formula & case & theory & O–H bond length for the most positively charged H [Å] & zero-point energy [kJ mol⁻¹] & Au coordination number \\
\hline
[Au(C$_{2}$H$_{3}$O$_{2}$)(OH)]⁻ in aqueous solution & linear, singlet, ligand bound by 1 carboxyl O; ligand, in any protonation state: acetate & B3LYP-D4/C-PCM with no outer waters & 0.969 & 163.6 & 2 \\